In2GaS (Cmcm, orthorhombic), -2% biaxial strain in the (010) plane
functional: r2SCAN
lattice constant a: 4.061 Å
lattice constant b: 21.79 Å
lattice constant c: 3.959 Å
density: 6.282 g/cm³
mean distance to the nearest neighbour: 2.764 Å
shortest distance from S to its first shell of neighbours: 2.676 Å